Calculated properties

With DFT (PBEsol), we obtain for CaCu2In (R-3m) an elastic modulus C13 of 21.15 GPa, an elastic modulus C33 of 44.73 GPa, an elastic modulus C44 of 19.53 GPa, a Poisson's ratio νH in the Hill approximation of 0.271, a polycrystalline longitudinal sound velocity of 3.863 km s⁻¹ and a transverse elastic wave velocity in the polycrystal of 2.164 km s⁻¹.
With DFT (PBEsol), we obtain for MgB2Se4 (I4/m) an elastic modulus C13 of 9.95 GPa, an elastic modulus C33 of 142.2 GPa, an elastic modulus C44 of 13.93 GPa, a Poisson's ratio νH in the Hill approximation of 0.237, a polycrystalline longitudinal sound velocity of 3.855 km s⁻¹ and a transverse elastic wave velocity in the polycrystal of 2.264 km s⁻¹.
With DFT (PBEsol), we obtain for Ag2 O4 U1 (I4/mmm) an elastic modulus C13 of 71.08 GPa, an elastic modulus C33 of 214.7 GPa, an elastic modulus C44 of 10.02 GPa and a Poisson's ratio νH in the Hill approximation of 0.393.
Calculations on Sc2 Se2 Te1 (R3m) with rVV10 yield an elastic modulus C13 of 15.17 GPa, an elastic modulus C33 of 49.91 GPa, an elastic modulus C44 of 12.05 GPa and a Poisson's ratio νH in the Hill approximation of 0.258.
Calculations on Bi1 Ni3 (I4/mmm) with DFT (r2SCAN) yield an elastic modulus C13 of 139.4 GPa, an elastic modulus C33 of 184.6 GPa, an elastic modulus C44 of 37.82 GPa, a Poisson's ratio νH in the Hill approximation of 0.394, a polycrystalline longitudinal sound velocity of 4.164 km s⁻¹ and a transverse elastic wave velocity in the polycrystal of 1.741 km s⁻¹.
Calculations on B2 S3 (P3_121) with DFT (LDA) yield an elastic modulus C13 of 17.54 GPa, an elastic modulus C33 of 55.94 GPa, an elastic modulus C44 of 30.24 GPa, a Poisson's ratio νH in the Hill approximation of 0.208, a polycrystalline longitudinal sound velocity of 5.552 km s⁻¹ and a transverse elastic wave velocity in the polycrystal of 3.370 km s⁻¹.
With DFT (r2SCAN), we obtain for CaZn2Ga (R-3m) (on the lattice of CaCu2Ga) an elastic modulus C13 of 43.68 GPa, an elastic modulus C33 of 76.30 GPa, an elastic modulus C44 of 27.72 GPa, a Poisson's ratio νH in the Hill approximation of 0.309, a polycrystalline longitudinal sound velocity of 4.581 km s⁻¹ and a transverse elastic wave velocity in the polycrystal of 2.408 km s⁻¹.
Calculations on Ag1 Li1 P2 Sr2 (P-6m2) with SOGGA11 yield an elastic modulus C13 of 20.87 GPa, an elastic modulus C33 of 67.24 GPa, an elastic modulus C44 of 31.13 GPa, a Poisson's ratio νH in the Hill approximation of 0.205, a polycrystalline longitudinal sound velocity of 4.729 km s⁻¹ and a transverse elastic wave velocity in the polycrystal of 2.879 km s⁻¹.
With DFT (PBEsol), we obtain for Bi1 F6 In1 (R-3) (remark: doubtful: it relaxed to a cell whose proportions differ from the given one's by over 8%) an elastic modulus C13 of 11.01 GPa, an elastic modulus C33 of 37.63 GPa, an elastic modulus C44 of 21.47 GPa, a Poisson's ratio νH in the Hill approximation of 0.049, a polycrystalline longitudinal sound velocity of 2.275 km s⁻¹ and a transverse elastic wave velocity in the polycrystal of 1.566 km s⁻¹.
Calculations on ScHfTaO6 (P-31c) with DFT (PBEsol) yield an elastic modulus C13 of 114.0 GPa, an elastic modulus C33 of 199.4 GPa, an elastic modulus C44 of 92.35 GPa, a Poisson's ratio νH in the Hill approximation of 0.286, a polycrystalline longitudinal sound velocity of 6.210 km s⁻¹ and a transverse elastic wave velocity in the polycrystal of 3.402 km s⁻¹.
Calculations on Cr1 Cu2 (I4/mmm) with DFT (PBEsol) (remark: not the ground state; doubtful) yield an elastic modulus C13 of 155.4 GPa, an elastic modulus C33 of 279.3 GPa, an elastic modulus C44 of 109.5 GPa, a Poisson's ratio νH in the Hill approximation of 0.359, a polycrystalline longitudinal sound velocity of 5.711 km s⁻¹ and a transverse elastic wave velocity in the polycrystal of 2.682 km s⁻¹.
With DFT (PBEsol), we obtain for Al1 Nb2 (I4/mmm) an elastic modulus C13 of 112.1 GPa, an elastic modulus C33 of 243.7 GPa, an elastic modulus C44 of 43.59 GPa, a Poisson's ratio νH in the Hill approximation of 0.343, a polycrystalline longitudinal sound velocity of 5.819 km s⁻¹ and a transverse elastic wave velocity in the polycrystal of 2.842 km s⁻¹.
With DFT (PBEsol), we obtain for CdGe2 (R-3m) (on the lattice of MgGe2) an elastic modulus C13 of 65.16 GPa, an elastic modulus C33 of 115.6 GPa, an elastic modulus C44 of 18.56 GPa, a Poisson's ratio νH in the Hill approximation of 0.370, a polycrystalline longitudinal sound velocity of 3.885 km s⁻¹ and a transverse elastic wave velocity in the polycrystal of 1.764 km s⁻¹.
Calculations on ScCu2Zn (P4/mmm) with DFT (PBEsol) yield an elastic modulus C13 of 99.36 GPa, an elastic modulus C33 of 150.5 GPa, an elastic modulus C44 of 61.61 GPa, a Poisson's ratio νH in the Hill approximation of 0.336, a polycrystalline longitudinal sound velocity of 4.935 km s⁻¹ and a transverse elastic wave velocity in the polycrystal of 2.454 km s⁻¹.
With DFT (r2SCAN), we obtain for Ni1 Si1 (P4/mmm) an elastic modulus C13 of 173.2 GPa, an elastic modulus C33 of 266.7 GPa, an elastic modulus C44 of 9.43 GPa, a Poisson's ratio νH in the Hill approximation of 0.433, a polycrystalline longitudinal sound velocity of 6.024 km s⁻¹ and a transverse elastic wave velocity in the polycrystal of 2.071 km s⁻¹.
With DFT (r2SCAN), we obtain for O6 Ru1 Sr2 Zn1 (I4/m) an elastic modulus C13 of 126.1 GPa, an elastic modulus C33 of 211.8 GPa, an elastic modulus C44 of 33.25 GPa, a maximum site-projected spin moment of 1.208 μB, a Poisson's ratio νH in the Hill approximation of 0.364 and a polycrystalline longitudinal sound velocity of 5.927 km s⁻¹.